DFT results

tetragonal FeNb₂ (I4/mmm), (100) surface, film 4.7 angstroms in thickness / r2SCAN / work function Φ 3.90 eV
SrScPt2Ga2 (P-3m1) / PET-OMat-S (machine-learned potential) / incompressibility 75 GPa
orthorhombic NiCo₃ (Pmmn), (100) surface, film 6.0 angstroms in thickness / PBEsol / density of states N(E) averaged over approximately EF ± 0.2 eV 0.930 states/eV per atom / spin polarisation near the Fermi level -62.84 % / maximum local spin moment 1.760 μ_B
Mg2TaN3, (100) film, about 10 Å thick ({11-20} on the underlying hexagonal axes), with Cd for the outermost Mg / PBEsol / ionisation energy 5.17 eV
orthorhombic Nb₅Ge (Cmmm) / r2SCAN / formation energy per atom -0.19 eV atom⁻¹
tetragonal TiZrO₄ (I4₁md), (110) surface, film 4.7 angstroms in thickness / PBEsol / ionisation energy 7.76 eV
Ba3SrNb2O9 (P-3m1), Zr substituting for Nb, 1 in 4 / PBEsol / net spin magnetic moment per cell 0.904 μ_B / maximum local spin moment 0.229 μ_B
tetragonal CuPt₃Co₂ (P4/mmm), (101) surface, film 10.4 angstroms in thickness / r2SCAN / density of states N(E) averaged over approximately EF ± 0.2 eV 0.661 states/eV per atom / spin polarisation near the Fermi level -47.10 % / maximum local spin moment 2.236 μ_B
monoclinic In₂Ni₄TiZr₃Sb₂ (C2) / PBEsol / mixing enthalpy with respect to I4̄2d Ti₂Ni₂InSb and I4̄2d Zr₂Ni₂InSb 10.95 meV atom⁻¹
monoclinic InSe₂ (C2/m), atomically thin sheet, 1 monolayer / r2SCAN+D3(BJ) / cleavage energy 0.30 J/m2
NbV3Au2 (Amm2) / r2SCAN / vt (polycrystal) 2.248 km/s / Debye temperature from elastic wave velocities 303.1 K
trigonal Ga₂Pd₂LaBa (P3̄m1), (112̄0) surface, film 6.8 angstroms in thickness / HSE06 / density of states N(E) averaged over approximately EF ± 0.2 eV 0.514 states/eV per atom
rhombohedral GaSb (R3̄m), neutral missing antimony atom, supercell of 28 atoms / LDA / calculated HOMO-LUMO gap 0.000 eV
CdZn2STeSe (I212121) / PET-OMat-S (machine-learned potential) / incompressibility 54 GPa
tetragonal AuVTi₂ (P4/mmm), platinum-for-gold substitution, on 1 of 8 sublattice sites / HSE06 / density of states N(E) averaged over approximately EF ± 0.4 eV 0.785 states/eV per atom
tetragonal Hf₃Ge₂ (P4/mbm), (101) surface, film 9.7 angstroms in thickness / r2SCAN / mean distance to the closest neighbouring atom 2.684 Å / film thickness (nucleus to nucleus) 9.021 Å / minimum interatomic distance 2.580 Å